SCAN0 gives MgSSeZn (Pmm2, No. 25) a theoretical Eg^dir of 4.148 eV. PBEsol predicts that Bi2MgO6 (P42/mnm, No. 136) ((001) in-plane biaxial strain of +0.5%) has a min. optical phonon freq. at Γ (imag. as negative) of 64.97 1/cm.